Relaxed structures from a DFT study of these cases:
- an N vacancy with added F near the interface of Al2O3 on GaN(0001)
- an N vacancy near the interface of Al2O3 on GaN(0001)

They can include metastable forms and reference structures, such as a clean host or a free molecule. Learned potentials proposed many of the starting structures, and made any amorphous part.

A periodic cell (Al52FGa75H4N74O79, charge +1, net moment 1 μB), relaxed in r2SCAN:
285
Lattice="11.4785 0 0 -0.4415 11.47 0 -0.3313 -0.3754 23.6772" pbc="T T T"
N 0.789 10.106 0.025
N 8.73 2.479 0.1
N 2.527 4.009 0.065
N 10.938 4.792 0.105
N 6.536 0.195 0.218
N 0.322 1.704 0.184
N 4.735 6.271 0.181
N 1.662 7.068 0.24
N 6.962 8.562 0.155
N 3.899 9.372 0.181
F 7.868 5.512 0.304
N 10.037 7.853 0.289
N 9.153 10.892 0.277
Ga 5.127 1.478 0.676
Ga 2.148 2.2 0.702
Ga 2.538 10.64 0.743
Ga 10.471 3.014 0.787
Ga 7.284 3.553 0.774
Ga 4.297 4.469 0.773
Ga 1.242 5.239 0.796
Ga 3.44 7.595 0.823
Ga 0.354 8.396 0.837
Ga 5.649 9.868 0.828
Ga 10.964 11.352 0.8
Ga 8.303 0.719 0.854
Ga 9.789 6.079 0.918
Ga 6.384 6.914 0.901
Ga 8.68 9.103 0.911
N 5.178 1.454 2.66
N 2.105 2.21 2.669
N 10.494 2.983 2.727
N 7.386 3.734 2.696
N 4.297 4.5 2.724
N 1.217 5.271 2.736
N 2.535 10.631 2.704
N 10.948 11.384 2.738
N 8.283 0.704 2.775
N 9.617 6.03 2.797
N 6.512 6.807 2.785
N 3.426 7.572 2.755
N 0.344 8.342 2.766
N 8.716 9.103 2.822
N 5.643 9.867 2.76
Ga 6.5 0.199 3.38
Ga 3.423 0.943 3.351
Ga 0.352 1.701 3.37
Ga 8.732 2.482 3.404
Ga 5.614 3.219 3.368
Ga 2.536 3.979 3.374
Ga 10.952 4.742 3.429
Ga 7.833 5.508 3.384
Ga 4.727 6.276 3.403
Ga 1.66 7.053 3.406
Ga 10.059 7.838 3.437
Ga 3.861 9.368 3.384
Ga 0.793 10.125 3.411
Ga 9.179 10.9 3.416
Ga 6.953 8.606 3.451
N 6.514 0.187 5.322
N 3.42 0.94 5.304
N 0.343 1.696 5.321
N 8.736 2.473 5.342
N 5.637 3.228 5.309
N 2.533 3.988 5.324
N 7.843 5.521 5.318
N 4.749 6.294 5.334
N 1.657 7.046 5.346
N 3.863 9.361 5.327
N 0.779 10.11 5.348
N 10.94 4.751 5.361
N 10.058 7.816 5.365
N 6.962 8.598 5.373
N 9.18 10.888 5.354
Ga 4.305 4.501 5.948
Ga 11.387 -0.08 6.004
Ga 8.282 0.683 5.981
Ga 5.18 1.448 5.964
Ga 2.099 2.203 5.983
Ga 10.508 2.962 6
Ga 7.401 3.74 5.971
Ga 1.224 5.266 6.007
Ga 9.607 6.028 5.986
Ga 6.524 6.801 5.969
Ga 3.422 7.576 5.969
Ga 0.345 8.328 6.006
Ga 8.742 9.103 6.003
Ga 5.624 9.879 5.981
Ga 2.539 10.634 5.983
N 8.288 0.67 7.926
N 5.171 1.45 7.903
N 2.093 2.199 7.938
N 7.409 3.741 7.912
N 4.31 4.512 7.882
N 9.603 6.022 7.926
N 6.537 6.816 7.904
N 3.422 7.577 7.91
N 8.761 9.095 7.941
N 5.627 9.886 7.92
N 2.528 10.629 7.927
N -0.079 -0.096 7.953
N 10.516 2.952 7.95
N 1.215 5.262 7.969
N 0.345 8.314 7.951
Ga 8.734 2.452 8.549
Ga 5.629 3.232 8.515
Ga 2.568 3.976 8.548
Ga 4.763 6.303 8.497
Ga 6.973 8.619 8.528
Ga 6.507 0.206 8.571
Ga 3.419 0.93 8.586
Ga 0.346 1.667 8.633
Ga 10.902 4.749 8.587
Ga 7.838 5.53 8.567
Ga 1.675 7.058 8.586
Ga 10.063 7.79 8.595
Ga 3.858 9.366 8.55
Ga 0.786 10.086 8.621
Ga 9.191 10.884 8.593
N 5.627 3.249 10.439
N 4.778 6.322 10.415
N 6.485 0.253 10.517
N 3.396 0.921 10.537
N 8.74 2.453 10.482
N 2.601 3.971 10.503
N 7.812 5.533 10.524
N 10.068 7.755 10.544
N 6.986 8.665 10.456
N 3.852 9.376 10.487
N 9.213 10.89 10.536
N 0.342 1.631 10.622
N 10.877 4.744 10.559
N 1.698 7.03 10.565
N 0.798 10.02 10.582
Ga 7.391 3.719 11.045
Ga 1.228 5.214 10.996
Ga 10.477 2.926 11.135
Ga 4.375 4.558 11.066
Ga 6.507 6.867 11.072
Ga 3.488 7.589 11.09
Ga 8.771 9.112 11.093
Ga 5.631 9.923 11.065
Ga 8.278 0.674 11.185
Ga 5.136 1.518 11.172
Ga 2.118 2.208 11.188
Ga 2.535 10.609 11.206
Ga 9.536 6.02 11.268
Ga 0.339 8.238 11.25
Ga -0.513 11.271 11.303
H 8.319 0.635 12.72
O 1.136 5.02 12.828
O 6.579 7.38 12.838
O 7.316 3.35 12.863
O 4.792 4.783 12.906
O 3.883 7.511 12.892
O 9.073 8.968 12.923
O 5.34 9.998 12.88
O 4.755 1.934 12.953
O 1.825 2.431 13.027
O 10.408 2.992 13.073
O 9.035 6.137 13.124
O -0.25 10.707 13.1
O 2.558 10.831 13.089
O 0.233 7.852 13.157
Al 5.608 3.302 13.721
Al 8.139 7.673 13.651
Al 0.526 3.582 13.772
Al 5.296 8.386 13.801
Al 8.739 2.881 13.859
Al 4.042 6.066 13.908
Al 0.863 6.378 13.913
Al 4.166 10.895 13.935
Al 10.573 9.193 14.061
Al 1.14 11.126 14.297
Al 2.867 2.373 14.472
O 8.673 1.328 14.764
O -0.269 5.231 14.798
O 2.441 6.198 14.757
Al 9.363 5.734 14.883
O 6.97 8.621 14.851
O 5.547 0.459 15.007
O 4.109 3.591 14.955
O 4.25 9.419 14.971
O 8.977 4.018 15.141
O 5.083 6.854 15.071
O 9.668 7.627 15.087
O 3.062 0.735 15.212
O 0.441 0.775 15.182
O 6.65 2.956 15.2
O 0.731 9.617 15.228
O 9.456 10.241 15.224
O 1.377 3.142 15.345
Al 10.167 0.495 15.365
Al 7.034 1.166 15.583
O 7.548 5.947 15.647
Al 7.966 9.641 15.933
Al 6.511 7.319 16.115
Al 7.465 4.212 16.221
Al 4.51 0.837 16.486
Al 2.439 6.501 16.499
Al 0.647 1.977 16.621
Al -0.109 5.055 16.587
O 7.254 11.086 16.558
Al 4.297 3.955 16.665
Al 4.086 9.163 16.658
O 10.353 1.432 16.846
O 9.77 5.821 16.908
O 0.765 6.499 16.898
O 2.606 8.219 16.865
Al 0.996 9.102 16.881
Al 9.641 7.617 16.98
O 7.989 8.273 17.075
O 6.15 1.44 17.206
O 3.812 2.367 17.263
O 5.89 4.516 17.256
O 3.22 5.204 17.411
O 5.348 8.065 17.352
O 10.785 8.901 17.426
O 0.013 3.563 17.502
O 3.985 10.755 17.464
O 8.509 3.807 17.716
Al 9.55 2.442 18.006
Al 7.138 0.355 18.073
O 1.526 1.419 18.139
O 1.561 9.861 18.477
Al 9.1 5.363 18.571
O 8.486 1.181 18.752
Al 3.252 2.308 18.93
Al 5.836 4.634 19.024
O 9.692 7.196 18.969
Al 5.08 7.682 19.058
Al 10.281 9.324 19.09
Al 1.535 -0.019 19.211
O 5.914 10.774 19.256
O -0.631 11.039 19.297
Al 0.3 3.471 19.373
O 2.128 3.682 19.369
Al 2.929 5.32 19.369
O 4.66 6.009 19.394
O 3.753 8.807 19.44
O 8.689 10.117 19.369
Al 4.094 10.653 19.357
O 10.54 2.212 19.503
O 10.678 4.949 19.455
O 7.486 5.249 19.496
O 1.669 6.635 19.47
O 3.401 0.609 19.603
O 4.807 3.309 19.65
Al 1.941 8.444 19.645
Al 9.854 0.507 19.678
Al -0.206 6.668 19.795
Al 7.12 9.665 19.863
O 6.515 8.062 19.952
O 0.101 8.505 20.065
O 1.578 -0.277 21.131
O 6.716 2.088 21.311
O 0.521 3.636 21.313
O 3.088 5.125 21.302
Al 7.607 5.153 21.254
O 3.979 10.624 21.324
O 9.303 0.637 21.413
O 3.42 2.296 21.546
Al 5.235 2.958 21.51
O 10.771 6.328 21.544
O 2.029 8.649 21.467
O 8.89 3.922 21.579
O 5.892 4.799 21.605
O 7.251 9.723 21.64
Al 3.168 0.464 21.663
O 10.014 9.246 21.746
Al 2.235 3.644 21.847
O 7.995 6.823 21.78
O 4.827 7.637 21.752
Al 0.47 9.593 21.757
Al 8.318 2.139 21.885
Al 10.588 4.54 21.887
Al 6.619 8.047 21.892
Al 4.506 5.894 21.994
Al 3.656 9.006 22
Al 9.616 7.516 22.139
Al 8.762 10.475 22.135
H -0.031 1.309 22.839
H 6.232 -0.212 22.873
H 1.333 6.726 22.896
N 3.079 0.519 23.639
N 5.249 2.88 23.642

A periodic cell (Al52FGa75H4N74O79), relaxed in r2SCAN:
285
Lattice="11.4785 0 0 -0.4415 11.47 0 -0.3313 -0.3754 23.6772" pbc="T T T"
N 0.792 10.102 0.038
N 8.732 2.441 0.101
N 2.501 4.039 0.089
N 6.53 0.183 0.24
N 0.316 1.727 0.203
N 10.83 4.851 0.161
N 4.876 6.257 0.198
N 6.976 8.582 0.172
N 3.909 9.362 0.194
N 1.709 7.068 0.263
N 10.058 7.867 0.313
N 9.166 10.905 0.28
Ga 5.12 1.468 0.677
Ga 2.145 2.219 0.707
Ga 7.279 3.548 0.726
Ga 2.541 10.624 0.748
Ga 10.445 3.049 0.793
Ga 4.309 4.492 0.767
Ga 1.163 5.268 0.808
Ga 3.537 7.554 0.826
Ga 0.356 8.369 0.843
Ga 5.67 9.831 0.838
Ga 10.971 11.361 0.801
Ga 8.304 0.713 0.855
Ga 9.387 6.125 0.936
Ga 6.76 6.769 0.914
Ga 8.697 9.113 0.904
N 5.178 1.461 2.669
N 2.106 2.218 2.678
N 10.493 2.993 2.74
N 7.39 3.752 2.676
N 4.299 4.51 2.73
N 2.541 10.636 2.713
N 10.952 11.393 2.745
N 8.283 0.711 2.782
N 1.218 5.277 2.751
N 3.434 7.573 2.762
N 0.355 8.351 2.78
N 8.722 9.115 2.83
N 5.646 9.877 2.776
N 9.633 6.048 2.875
N 6.505 6.833 2.86
Ga 3.424 0.95 3.35
Ga 6.5 0.204 3.378
Ga 0.348 1.715 3.367
Ga 8.727 2.498 3.393
Ga 5.621 3.233 3.353
Ga 2.54 3.993 3.367
Ga 10.946 4.766 3.424
Ga 7.838 5.536 3.401
Ga 4.747 6.292 3.398
Ga 1.668 7.059 3.4
Ga 10.067 7.841 3.439
Ga 3.867 9.368 3.381
Ga 0.796 10.13 3.41
Ga 9.179 10.905 3.415
Ga 6.954 8.61 3.457
N 6.512 0.197 5.327
N 3.419 0.948 5.309
N 0.341 1.704 5.325
N 8.731 2.483 5.342
N 5.639 3.236 5.306
N 2.534 3.994 5.328
N 4.744 6.299 5.348
N 3.863 9.367 5.333
N 10.944 4.754 5.375
N 7.84 5.521 5.352
N 1.658 7.053 5.351
N 10.059 7.832 5.382
N 6.965 8.614 5.392
N 0.78 10.118 5.354
N 9.179 10.899 5.361
Ga 4.307 4.508 5.945
Ga 11.387 -0.073 6.002
Ga 8.28 0.693 5.98
Ga 5.18 1.458 5.959
Ga 2.098 2.212 5.98
Ga 10.504 2.971 5.997
Ga 7.399 3.747 5.98
Ga 1.224 5.271 6.005
Ga 9.608 6.036 5.983
Ga 6.522 6.81 5.969
Ga 3.422 7.579 5.97
Ga 0.345 8.334 6.007
Ga 8.743 9.114 6.008
Ga 5.625 9.888 5.982
Ga 2.54 10.639 5.981
N 8.284 0.677 7.932
N 5.169 1.458 7.904
N 2.09 2.205 7.941
N 7.406 3.743 7.926
N 4.31 4.515 7.886
N 9.601 6.028 7.934
N 6.535 6.824 7.914
N 3.419 7.582 7.915
N 5.624 9.896 7.926
N 2.525 10.634 7.929
N -0.083 -0.091 7.955
N 10.511 2.957 7.954
N 1.213 5.267 7.973
N 0.344 8.318 7.956
N 8.759 9.103 7.952
Ga 5.626 3.236 8.524
Ga 2.567 3.984 8.548
Ga 4.762 6.308 8.498
Ga 6.969 8.627 8.534
Ga 6.503 0.214 8.577
Ga 3.417 0.935 8.584
Ga 0.34 1.672 8.632
Ga 8.732 2.457 8.559
Ga 10.899 4.755 8.589
Ga 7.836 5.537 8.572
Ga 1.673 7.063 8.59
Ga 10.061 7.795 8.598
Ga 3.856 9.371 8.551
Ga 0.783 10.09 8.62
Ga 9.188 10.89 8.597
N 4.774 6.326 10.42
N 6.475 0.264 10.527
N 3.393 0.922 10.537
N 8.736 2.457 10.495
N 5.621 3.251 10.452
N 2.598 3.978 10.504
N 7.806 5.538 10.534
N 10.062 7.757 10.549
N 6.978 8.675 10.465
N 3.849 9.379 10.485
N 9.208 10.894 10.542
N 0.334 1.633 10.62
N 10.871 4.747 10.564
N 1.694 7.032 10.571
N 0.791 10.021 10.58
Ga 1.222 5.216 11.006
Ga 10.475 2.93 11.149
Ga 7.386 3.722 11.057
Ga 4.371 4.564 11.073
Ga 6.502 6.876 11.082
Ga 3.485 7.595 11.095
Ga 8.765 9.115 11.101
Ga 5.621 9.933 11.08
Ga 8.272 0.676 11.196
Ga 5.122 1.526 11.19
Ga 2.112 2.21 11.175
Ga 2.529 10.607 11.203
Ga 9.531 6.024 11.28
Ga 0.333 8.238 11.257
Ga -0.517 11.271 11.308
H 8.308 0.62 12.729
O 1.121 5.012 12.835
O 6.574 7.393 12.847
O 7.312 3.343 12.875
O 4.802 4.796 12.908
O 3.888 7.525 12.894
O 9.069 8.963 12.928
O 5.315 10.025 12.891
O 4.713 1.965 12.977
O 1.838 2.422 13.005
O 10.414 2.991 13.087
O 9.032 6.134 13.138
O -0.256 10.695 13.101
O 2.542 10.806 13.076
O 0.221 7.836 13.156
Al 5.614 3.32 13.749
Al 8.136 7.673 13.667
Al 0.55 3.562 13.783
Al 5.29 8.415 13.814
Al 8.741 2.894 13.88
Al 4.053 6.079 13.91
Al 0.855 6.369 13.929
Al 4.132 10.928 13.967
Al 10.568 9.183 14.074
Al 1.139 11.092 14.301
Al 2.933 2.351 14.421
O 2.448 6.194 14.741
O 8.686 1.332 14.764
O -0.261 5.227 14.832
Al 9.362 5.737 14.908
O 6.964 8.635 14.855
O 5.583 0.471 15.007
O 4.138 3.602 14.966
O 4.247 9.442 14.985
O 5.078 6.873 15.08
O 9.649 7.633 15.094
O 0.468 0.749 15.194
O 3.122 0.689 15.156
O 6.662 2.967 15.222
O 8.966 4.032 15.157
O 0.719 9.573 15.224
O 9.454 10.249 15.221
O 1.434 3.101 15.313
Al 10.187 0.501 15.367
Al 7.057 1.177 15.601
O 7.534 5.955 15.67
Al 7.966 9.653 15.937
Al 6.505 7.334 16.131
Al 7.454 4.224 16.268
Al 4.54 0.839 16.492
Al 2.46 6.511 16.479
Al 0.679 1.998 16.612
Al -0.105 5.122 16.634
O 7.272 11.099 16.573
Al 4.313 3.953 16.692
Al 4.095 9.183 16.674
O 10.371 1.48 16.818
O 0.758 6.617 16.825
O 9.761 5.845 16.927
O 2.641 8.216 16.858
Al 0.977 9.002 16.875
Al 9.616 7.631 17.004
O 7.973 8.288 17.08
O 6.168 1.445 17.219
O 3.805 2.348 17.232
O 5.892 4.512 17.329
O 3.175 5.183 17.384
O 5.356 8.09 17.361
O 10.757 8.915 17.428
O 0.091 3.599 17.476
O 4.001 10.771 17.479
O 8.533 3.814 17.726
Al 9.558 2.443 18.009
Al 7.151 0.357 18.093
O 1.551 1.394 18.114
O 1.552 9.826 18.458
Al 9.088 5.367 18.612
O 8.508 1.184 18.755
Al 3.227 2.29 18.901
O 9.684 7.23 18.988
Al 5.813 4.644 19.147
Al 5.072 7.69 19.064
Al 10.27 9.309 19.107
Al 1.54 -0.046 19.191
O 4.6 6.03 19.337
O 5.922 10.782 19.275
O -0.627 11.026 19.289
Al 0.302 3.502 19.375
O 2.121 3.678 19.368
O 10.724 4.993 19.373
Al 2.905 5.323 19.368
O 1.654 6.645 19.445
O 3.753 8.825 19.446
O 8.684 10.121 19.369
Al 4.102 10.661 19.38
O 10.59 2.201 19.464
O 7.511 5.227 19.545
O 3.388 0.597 19.61
O 4.753 3.245 19.605
Al 9.875 0.507 19.68
Al 1.942 8.447 19.653
Al -0.215 6.679 19.818
Al 7.122 9.653 19.875
O 6.511 8.054 19.953
O 0.106 8.508 20.082
O 1.57 -0.296 21.131
O 6.73 2.133 21.303
O 0.518 3.664 21.324
O 5.764 4.786 21.334
Al 7.603 5.037 21.34
O 3.054 5.153 21.314
O 3.975 10.63 21.343
O 9.318 0.625 21.407
O 9.027 3.814 21.399
Al 5.201 2.939 21.466
O 10.755 6.308 21.546
O 2.037 8.641 21.476
O 3.39 2.295 21.565
O 7.255 9.713 21.645
Al 3.146 0.461 21.676
O 4.828 7.633 21.749
O 10.009 9.228 21.749
O 7.986 6.787 21.786
Al 0.466 9.577 21.769
Al 8.348 2.142 21.871
Al 2.223 3.664 21.87
Al 6.63 8.026 21.921
Al 10.581 4.527 21.955
Al 4.503 5.887 22.008
Al 3.664 9 22.015
Al 8.767 10.464 22.139
Al 9.598 7.488 22.172
H 6.229 -0.232 22.896
H -0.041 1.331 22.858
H 1.372 6.724 22.919
F 7.412 4.498 23.047
N 5.218 2.851 23.649
N 3.064 0.514 23.653

A periodic cell (Al52FGa75H4N74O79), relaxed in r2SCAN:
285
Lattice="11.4785 0 0 -0.4415 11.47 0 -0.3313 -0.3754 23.6772" pbc="T T T"
N 0.794 10.118 0.044
N 8.674 2.581 0.13
N 2.521 3.998 0.071
N 10.985 4.781 0.122
N 6.533 0.159 0.242
N 0.304 1.704 0.202
N 4.703 6.265 0.197
N 6.964 8.445 0.178
N 3.903 9.369 0.197
N 1.667 7.075 0.261
N 10.056 7.87 0.277
N 9.126 10.914 0.301
Ga 5.158 1.488 0.674
Ga 2.14 2.195 0.702
Ga 8.273 0.799 0.849
Ga 10.438 3.026 0.79
Ga 7.24 3.929 0.792
Ga 4.29 4.467 0.765
Ga 1.254 5.24 0.803
Ga 3.471 7.583 0.832
Ga 0.355 8.399 0.837
Ga 5.684 9.786 0.833
Ga 2.551 10.643 0.75
Ga 10.945 11.352 0.807
Ga 9.784 6.08 0.872
Ga 6.544 6.562 0.901
Ga 8.652 9.084 0.895
N 5.17 1.453 2.669
N 2.096 2.208 2.676
N 10.485 2.98 2.739
N 4.289 4.495 2.733
N 1.213 5.27 2.748
N 2.53 10.63 2.715
N 10.941 11.382 2.748
N 8.276 0.707 2.78
N 7.376 3.718 2.781
N 9.599 6.025 2.771
N 3.414 7.573 2.771
N 0.336 8.341 2.772
N 8.706 9.098 2.818
N 5.639 9.864 2.769
N 6.486 6.817 2.854
Ga 3.42 0.944 3.347
Ga 6.495 0.196 3.369
Ga 0.341 1.704 3.367
Ga 8.714 2.483 3.408
Ga 5.611 3.215 3.375
Ga 2.533 3.979 3.374
Ga 10.937 4.744 3.413
Ga 7.806 5.508 3.394
Ga 4.724 6.28 3.404
Ga 1.655 7.054 3.403
Ga 10.043 7.83 3.417
Ga 6.937 8.589 3.443
Ga 3.86 9.365 3.381
Ga 0.786 10.124 3.409
Ga 9.162 10.896 3.399
N 6.505 0.189 5.323
N 3.411 0.94 5.308
N 0.335 1.697 5.324
N 5.621 3.227 5.329
N 2.523 3.986 5.331
N 7.842 5.523 5.345
N 3.855 9.361 5.333
N 8.733 2.469 5.36
N 10.93 4.754 5.357
N 4.733 6.291 5.351
N 1.647 7.047 5.35
N 10.049 7.813 5.356
N 6.956 8.604 5.382
N 0.771 10.109 5.351
N 9.171 10.886 5.35
Ga 11.376 -0.081 5.996
Ga 8.274 0.681 5.979
Ga 5.173 1.447 5.964
Ga 2.091 2.202 5.982
Ga 10.499 2.964 5.997
Ga 7.394 3.74 5.969
Ga 4.295 4.501 5.953
Ga 1.213 5.266 6.001
Ga 9.599 6.029 5.988
Ga 6.515 6.803 5.964
Ga 3.414 7.575 5.969
Ga 0.333 8.326 5.999
Ga 8.733 9.102 5.994
Ga 5.62 9.881 5.977
Ga 2.532 10.633 5.98
N 8.28 0.668 7.93
N 5.164 1.45 7.908
N 2.085 2.199 7.941
N 7.401 3.74 7.92
N 4.301 4.512 7.891
N 9.598 6.023 7.933
N 6.529 6.818 7.909
N 3.413 7.579 7.914
N 0.336 8.314 7.948
N 8.756 9.094 7.94
N 5.619 9.888 7.922
N 2.52 10.63 7.927
N -0.088 -0.096 7.951
N 10.51 2.954 7.953
N 1.206 5.263 7.968
Ga 8.727 2.452 8.55
Ga 5.622 3.232 8.518
Ga 2.559 3.978 8.548
Ga 4.756 6.304 8.498
Ga 6.965 8.621 8.526
Ga 3.852 9.367 8.549
Ga 6.499 0.207 8.574
Ga 3.413 0.93 8.586
Ga 0.337 1.667 8.63
Ga 10.895 4.75 8.59
Ga 7.83 5.531 8.567
Ga 1.666 7.059 8.585
Ga 10.056 7.791 8.596
Ga 0.778 10.085 8.616
Ga 9.183 10.882 8.59
N 5.619 3.251 10.446
N 4.771 6.324 10.42
N 6.475 0.258 10.523
N 3.391 0.921 10.538
N 8.735 2.454 10.486
N 2.594 3.974 10.503
N 7.805 5.536 10.529
N 10.061 7.756 10.546
N 6.978 8.671 10.458
N 3.846 9.378 10.486
N 9.207 10.889 10.535
N 0.334 1.63 10.619
N 10.87 4.745 10.563
N 1.691 7.031 10.565
N 0.792 10.019 10.577
Ga 7.385 3.72 11.048
Ga 1.221 5.216 11.002
Ga 10.472 2.927 11.143
Ga 4.367 4.561 11.072
Ga 6.501 6.873 11.077
Ga 3.482 7.592 11.092
Ga 8.763 9.112 11.098
Ga 5.622 9.929 11.074
Ga 8.272 0.673 11.188
Ga 5.125 1.523 11.184
Ga 2.111 2.208 11.18
Ga 2.528 10.609 11.206
Ga 9.529 6.022 11.276
Ga 0.332 8.238 11.254
Ga -0.519 11.268 11.301
H 8.311 0.62 12.72
O 1.134 5.02 12.833
O 6.576 7.391 12.84
O 7.312 3.35 12.866
O 4.784 4.788 12.913
O 3.88 7.521 12.892
O 9.069 8.963 12.924
O 5.322 10.016 12.887
O 4.732 1.954 12.968
O 1.834 2.429 13.013
O 10.411 2.996 13.078
O 9.036 6.138 13.132
O -0.254 10.696 13.092
O 2.549 10.828 13.084
O 0.23 7.845 13.156
Al 5.611 3.314 13.742
Al 8.136 7.673 13.663
Al 0.54 3.574 13.78
Al 5.292 8.404 13.811
Al 8.736 2.893 13.87
Al 4.042 6.079 13.913
Al 0.861 6.375 13.925
Al 4.147 10.918 13.959
Al 10.567 9.188 14.071
Al 1.133 11.116 14.293
Al 2.904 2.367 14.446
O 8.674 1.329 14.75
O -0.26 5.23 14.816
O 2.443 6.203 14.758
Al 9.367 5.741 14.902
O 6.968 8.635 14.852
O 5.565 0.472 15.014
O 4.133 3.59 14.978
O 4.246 9.434 14.978
O 8.979 4.028 15.147
O 5.086 6.869 15.066
O 9.668 7.636 15.09
O 3.095 0.723 15.192
O 0.448 0.771 15.167
O 6.668 2.968 15.209
O 0.721 9.608 15.226
O 9.451 10.249 15.216
O 1.415 3.122 15.323
Al 10.172 0.503 15.358
Al 7.049 1.174 15.593
O 7.541 5.955 15.644
Al 7.968 9.649 15.941
Al 6.51 7.33 16.123
Al 7.472 4.222 16.246
Al 4.526 0.851 16.503
Al 2.443 6.516 16.501
Al 0.667 1.981 16.611
Al -0.11 5.084 16.615
O 7.27 11.099 16.571
Al 4.317 3.964 16.695
Al 4.084 9.179 16.667
O 10.356 1.462 16.816
O 9.761 5.83 16.902
O 0.76 6.544 16.885
O 2.608 8.233 16.854
Al 0.983 9.091 16.887
Al 9.638 7.624 17.005
O 7.984 8.275 17.072
O 6.172 1.454 17.211
O 3.834 2.372 17.293
O 5.912 4.521 17.301
O 5.34 8.074 17.346
O 3.226 5.221 17.404
O 10.767 8.929 17.428
O 0.063 3.571 17.474
O 3.995 10.769 17.471
O 8.533 3.811 17.724
Al 9.573 2.443 18.014
Al 7.159 0.375 18.089
O 1.526 1.39 18.101
O 1.552 9.858 18.477
Al 9.113 5.362 18.595
O 8.514 1.189 18.764
Al 3.339 2.333 18.99
O 9.71 7.206 18.953
Al 5.883 4.655 19.093
Al 5.068 7.697 19.056
Al 10.274 9.327 19.108
Al 1.538 -0.01 19.198
O 5.913 10.819 19.271
O -0.627 11.034 19.317
Al 0.341 3.477 19.352
O 2.167 3.684 19.352
O 10.743 4.971 19.377
Al 2.951 5.331 19.383
O 4.672 6.019 19.386
O 3.741 8.823 19.43
O 8.683 10.125 19.392
Al 4.101 10.662 19.373
O 10.603 2.199 19.47
O 7.535 5.255 19.545
O 1.688 6.646 19.472
O 3.409 0.612 19.604
Al 9.876 0.523 19.706
O 4.845 3.313 19.679
Al 1.937 8.456 19.658
Al -0.193 6.666 19.797
O 6.471 8.126 19.941
Al 7.107 9.706 19.899
O 0.098 8.499 20.076
O 1.584 -0.262 21.136
O 6.718 2.062 21.331
O 0.556 3.649 21.292
O 3.116 5.124 21.304
Al 7.713 5.185 21.347
O 3.977 10.623 21.334
O 9.319 0.651 21.437
O 9.011 3.796 21.369
O 3.421 2.296 21.533
O 10.75 6.298 21.531
O 2.026 8.666 21.478
Al 5.27 2.97 21.571
O 5.931 4.825 21.59
O 8.04 6.989 21.595
Al 3.173 0.469 21.678
O 7.228 9.761 21.673
O 4.823 7.642 21.754
O 10.034 9.29 21.759
Al 0.472 9.621 21.774
Al 8.324 2.164 21.901
Al 2.254 3.651 21.857
Al 10.602 4.496 21.9
Al 6.624 8.06 21.907
Al 4.53 5.895 22.03
Al 3.658 9.003 22.019
Al 9.63 7.545 22.118
Al 8.753 10.493 22.16
H 6.235 -0.24 22.898
H -0.052 1.308 22.858
H 1.345 6.728 22.917
F 8.21 5.18 23.112
N 5.237 2.874 23.648
N 3.084 0.523 23.651
